At the r2SCAN meta-GGA level, YIrGa6 (P4/mmm) shows an electrons per atom (filled shells, Ga 4p) of 2.1 and a band centre from the Fermi level (filled shells, Ga 4p) of -4.00 eV.

At the r2SCAN+rVV10 level, C12H14CdCl4N2 (P21/c) shows an electron mass within layers of 5.7 m_e, an electron density of states mass of 8.4 m_e, an effective density of conduction states at 300 K of 6.1e+20 per cm³, a distance to the next conduction band of 0.00 eV, a hole mass of 20 m_e and a hole mass within layers of 18 m_e.

According to r2SCAN meta-GGA, Ta2RuPd (P4/mmm) has a formation energy of -0.28 eV/atom.

According to r2SCAN meta-GGA, TaMnFeAl (F-43m) has an electrons per atom (filled shells, Al 3p) of 2.7 and a band centre from the Fermi level (filled shells, Al 3p) of -3.40 eV.

At the r2SCAN+rVV10 level, PuHCl4 (P-1) shows a magnetic moment of 0.83 μB/atom.

According to HSE06 hybrid DFT, CsAgZnCl5 (C2/c) has a computed band gap of 1.36 eV.

According to r2SCAN meta-GGA, CsK2NpO5 (Immm) has a quadrupole coupling size (K) of 2.83 MHz, a highest NQR line (K) of 1.52 MHz, a field gradient Vzz (Np) of -47.0 ×10²¹ V/m² and a field gradient's asymmetry (Np) of 0.02.

According to r2SCAN meta-GGA, Ca3Pt3In (Cmcm) has a nearest neighbours (Pt–Pt) of 2.64 Å, a nearest neighbours (Pt–In) of 2.70 Å and a nearest neighbours (Ca–Pt) of 3.02 Å.